Computed values

| Compound | System | Theory | Remark | BE(Ir 4f7/2) relative to the Fermi edge with single-line experimental calibration [eV] | Ir 4f7/2 binding energy shift relative to the substrate peak [eV] |
|---|---|---|---|---|---|
| bare Ir(111) | surface Ir atom (bonded to 9 Ir, and to C of the adsorbate; 0.1 Å above the adsorbate-free surface's top heavy atom) beside intact adsorbed acetylacetone (enol), coverage 0.98 per nm² | RPBE ΔSCF on r²SCAN+rVV10 geometries | its lab check passed, but had no case like this | 60.39 | -0.41 |